First-principles data

DFT (PBEsol) predicts that Zr2Y2LuCsN6 [P-3m1, No. 164] has a calculated density of 7.16 g/cm^3 and a decomposition energy (negative if stable) of 30 meV per atom.
DFT (r2SCAN) predicts that Sn4CuPt3 [P-3m1, No. 164] has a calculated density of 11.73 g/cm^3, a decomposition energy (negative if stable) of 15 meV per atom, an E_coh per atom of 4.70 eV atom⁻¹ and a Fermi-level density of states of 0.39 per eV per atom.
DFT (r2SCAN) gives Pt3Pa [P63/mmc, No. 194] a calculated density of 18.84 g/cm^3, a decomposition energy (negative if stable) of -77 meV per atom, an E_coh per atom of 6.95 eV atom⁻¹ and a Fermi-level density of states of 0.43 per eV per atom.
DFT (PBEsol) predicts that CaY4AgSiBi [Fmmm] has a calculated density of 5.93 g/cm^3, a decomposition energy (negative if stable) of 46 meV per atom and a Fermi-level density of states of 0.56 per eV per atom.
DFT (r2SCAN) predicts that Ta3Y2Ge4 [P41212, No. 92] has a calculated density of 10.03 g/cm^3, a decomposition energy (negative if stable) of -48 meV per atom, an E_coh per atom of 6.00 eV atom⁻¹ and a Fermi-level density of states of 0.31 per eV per atom.
DFT (r2SCAN) gives Sr5NaGeSe5 [C2, No. 5] (no spin) a calculated density of 4.24 g/cm^3 and an E_coh per atom of 4.18 eV atom⁻¹.
Experiment gives ThC (NaCl type, Fm-3m) a density of 10.67 g/cm³ (X-ray density). Experiment gives ThC (cubic, Fm-3m) a cohesive energy of 7.35 eV per atom (atomization energy from thermochemical data at 298 K). DFT (r2SCAN) gives thorium monocarbide [P63/mmc, No. 194] a calculated density of 10.54 g/cm^3, a decomposition energy (negative if stable) of 34 meV per atom, an E_coh per atom of 7.16 eV atom⁻¹ and a Fermi-level density of states of 0.52 per eV per atom.
DFT (r2SCAN) predicts that SrKSiTe3 [Cmce, No. 64] has a calculated density of 3.91 g/cm^3, a decomposition energy (negative if stable) of 7 meV per atom and an E_coh per atom of 3.46 eV atom⁻¹.